First-principles data

PBEsol on HSE06 geometries run on monoclinic ZrO2 (P21/c), N on O's site next to interstitial H, charge -1, spin 1/2, on the O site with 3 Zr at a mean 2.09 Å, about C1 symmetry, nucleus: Zr with 7 O at 2.09 to 2.27 Å, 3.3 Å from the atom with the most spin (remark: hardly checked against measurements for such a metal; this charge is never the stable one; the orbital term is left out, and may be large; the isotropic part lacks core polarization) finished: ⁹¹Zr dipolar hyperfine term T (A∥ = a_iso + 2T) = -5.72 MHz